- NiMnSe3 (nickel manganese selenide) (R-3): r2SCAN states at the Fermi level 0.16 per eV per atom
- LaMg5In7 (Imm2): r2SCAN states at the Fermi level 0.38 per eV per atom
- MnPt9Sb2 (manganese platinum antimonide) (P4/mmm): r2SCAN states at the Fermi level 0.36 per eV per atom
- Ti-Ta-Zn compound TiTaZn (Cmme): r2SCAN states at the Fermi level 0.85 per eV per atom
- Ni-Pt-Cu compound NiPt6Cu2 (Fmmm): r2SCAN states at the Fermi level 0.86 per eV per atom
- Ni-Pt compound Ni2Pt (C2/m): r2SCAN states at the Fermi level 1.21 per eV per atom
- hexagonal Laves phase TaV2: r2SCAN states at the Fermi level 0.75 per eV per atom
- Hf-Co-In compound HfCoIn5 (P4/mmm): r2SCAN states at the Fermi level 0.40 per eV per atom
- Zr2Al3Si2 (zirconium aluminum silicide) (C2/m): r2SCAN states at the Fermi level 0.36 per eV per atom
- Ca-Rh-Sn compound CaRhSn (P-62m): r2SCAN states at the Fermi level 0.47 per eV per atom
- ErMoC2 (erbium molybdenum carbide) (Pnma): r2SCAN states at the Fermi level 0.35 per eV per atom
- CsCe2S6 (Amm2): r2SCAN+rVV10 states at the Fermi level 0.53 per eV per atom
- Zn-Al compound Zn2Al5 (C2/c): r2SCAN states at the Fermi level 0.36 per eV per atom
- Pt-Ni-Al compound Pt2NiAl (P4/mmm): r2SCAN states at the Fermi level 0.42 per eV per atom
- Ba-Y-Ag compound BaYAg2 (P4/mmm): r2SCAN states at the Fermi level 0.91 per eV per atom
- ZrZnGe (zirconium zinc germanide) (I4/mmm): r2SCAN states at the Fermi level 0.36 per eV per atom
- Pt-Zn-Ga compound Pt4Zn7Ga (P-1): r2SCAN states at the Fermi level 0.26 per eV per atom
- Zr-Co-Sn compound Zr18Co5Sn4 (Pm): r2SCAN states at the Fermi level 0.97 per eV per atom
- Ca-La-In compound Ca2LaIn9 (P4/mmm): r2SCAN states at the Fermi level 0.46 per eV per atom
- Ni-Rh-Pt compound NiRh4Pt3 (I4/mmm): r2SCAN states at the Fermi level 1.24 per eV per atom
- CaLa2MgN (calcium lanthanum magnesium nitride) (P4/mmm): r2SCAN+rVV10 states at the Fermi level 0.84 per eV per atom
- Ta-Ru compound TaRu (Cmmm): r2SCAN states at the Fermi level 0.81 per eV per atom
- Ca-Pt-Al compound CaPt2Al2 (P4/nmm): r2SCAN states at the Fermi level 0.48 per eV per atom
- La2CuSb4 (lanthanum copper antimonide) (P-4m2): r2SCAN+rVV10 states at the Fermi level 0.35 per eV per atom
- Mg-Zn-Ga compound Mg3Zn2Ga (Cmmm): r2SCAN states at the Fermi level 0.32 per eV per atom
- Pr-Pt compound Pr3Pt2 (R-3): r2SCAN states at the Fermi level 0.91 per eV per atom
- CaMo13P9 (calcium molybdenum phosphide) (P-6m2): r2SCAN states at the Fermi level 0.53 per eV per atom
- Mg2CuGa (Cmcm): r2SCAN states at the Fermi level 0.31 per eV per atom
- Y3Ru2Ag (P4/mmm): r2SCAN states at the Fermi level 0.46 per eV per atom
- Ba2RhZnN (P4/mmm): r2SCAN+rVV10 states at the Fermi level 0.44 per eV per atom
- La2Ir3Sn (R-3m): r2SCAN states at the Fermi level 0.68 per eV per atom
- Sc2TaRu3 (P4/mmm): r2SCAN states at the Fermi level 0.26 per eV per atom